r²SCAN+rVV10 predicts that a surface F atom (bonded to 4 La; 2.3 Å below the surface's top heavy atom; one of 4 alike) of fluorinated hexagonal La2O3(0001), with 15.0 F per nm² (remark: one of several forms of this termination; the surface is metastable, as it has a lower form) has a shortest F-La bond distance of 2.45 Å and a longest F–La bond length of 2.62 Å.